DFT results

formula	symmetry	method	remark	result
BaNiGe	Pnma, no. 62	DFT (r2SCAN)	-	Ba-site V_zz -7.72 ×10²¹ V/m²; Ba-site field-gradient asymmetry parameter 0.69; absolute value of the nuclear quadrupole coupling constant of barium 44.1 MHz; highest NQR transition frequency for Ba 23.7 MHz; Ni-site V_zz -2.87 ×10²¹ V/m²; Ni-site field-gradient asymmetry parameter 0.43
BaSrZnAl	R3m, no. 160	r²SCAN+rVV10	metallic, and in good metals electrons carry most of the heat	κ_e at 300 K (Wiedemann–Franz, r2SCAN) 7.4 W m-1 K-1; bulk-to-shear modulus ratio 1.65; v_l 2.93 km/s; transverse sound velocity 1.70 km/s; mean sound velocity v_m 1.88 km/s; Debye temperature 168 K; amorphous limit of the lattice thermal conductivity 0.31 W m-1 K-1
Sr2AlSn2	Ibam, no. 72	DFT (r2SCAN)	-	average interband dielectric loss factor ε″ over the 800–2500 nm band 13
K4GeSiSe6	P1, no. 1	r²SCAN+rVV10	-	K 3p electron count per atom (filled states) 6.0; DOS-weighted average of E − E_VBM over occupied K 3p states -13.05 eV; Ge 4s electron count per atom (filled states) 1.3; DOS-weighted average of E − E_VBM over occupied Ge 4s states -9.20 eV; Ge 4p electron count per atom (filled states) 2.3; Si 3p electron count per atom (filled states) 2.3
Ba2PtInO6	Fm-3m	DFT (r2SCAN)	-	CIELAB lightness 45; CIELAB red-green coordinate a* 5; colour coordinate b* -9; CIELAB chroma 10
La3MgGaSe7	P63, no. 173	r²SCAN+rVV10	-	average net Bader charge per La atom 1.87 e; average net Bader charge per Mg atom 1.67 e; average net Bader charge per Ga atom 1.08 e; average net Bader charge per Se atom -1.19 e
Yb4Ni10Ga21	C2/m, no. 12	DFT (r2SCAN)	-	nearest-neighbour Ni–Ga distance 2.34 Å; nearest-neighbour Yb–Ga distance 2.85 Å
Ca2ZnGe3	P63/mmc	DFT (r2SCAN)	-	K_0 56 GPa
Sc3Zn	P63/mmc, no. 194	DFT (r2SCAN)	-	Sc 3d electron count per atom (filled states) 2.0; occupied Sc 3d band center relative to the Fermi level -1.05 eV; Zn 3d electron count per atom (filled states) 9.9; occupied Zn 3d band center relative to the Fermi level -6.78 eV
Sc4Rh2PtSn	R-3m, no. 166	DFT (r2SCAN)	-	absorption cross section per unit volume of a small sphere in water from 400 to 700 nm 20 μm²/μm³; absorption cross section per unit volume of a small sphere in water from 700 to 1350 nm 7.5 μm²/μm³
CsNi2S3	P-3m1, no. 164	DFT (r2SCAN)	-	formation energy from the elements -0.77 eV/atom
Ti4NbRu	C2/m, no. 12	DFT (r2SCAN)	-	shear modulus μ 58.8 GPa; Young's modulus E 156 GPa; ν 0.33; density 6.55 g/cm^3; bulk modulus B 152 GPa; universal elastic anisotropy index 0.19